DFT results

Task: estimate the M08-SO result for AlIn$_3$N$_2$PAs (space group P1).
Answer: calculated E$_g$ (direct) 2.922 eV